Task: estimate the harmonic transition-state theory on RPBE//rev-vdW-DF2 result for the reaction N2H4* → 2 NH2* on Ru(10-15) precovered with 2.2 tmm per nm² (1.35 nm² cell, tmm: trimethylenemethane) (remark: the layer has a lower arrangement that the search missed; counts from the reactant's rearranged layer; the search may have missed a lower arrangement of the layer).
Answer: log10 kb (s⁻¹ per site, unit coverages) at 300 °C -17.8